Simulation summary

| Compound | Symmetry | System | Theory | Remark | Quadrupole coupling eQVzz/h of ²⁷Al [MHz] | Net spin on the atom (in its Voronoi cell) [electrons] |
|---|---|---|---|---|---|---|
| wurtzite AlN | P63mc | O on N's site next to Y on Al's site, charge 0, spin 1/2, about C1 symmetry, nucleus: Al with 4 N at 1.85 to 1.90 Å, 5.37 Å from the atom with the most spin | r²SCAN on HSE06 geometries | this charge is never the stable one | -2.22 | 0.005 |
| alpha-Al2O3 | R-3c | Hf on Al's site next to interstitial O, charge +2, spin 1/2, about C1 symmetry, nucleus: Al with 6 O at 1.75 to 1.93 Å, 1.78 Å from the atom with the most spin | PBEsol on HSE06 geometries | - | -11.0 | -0.004 |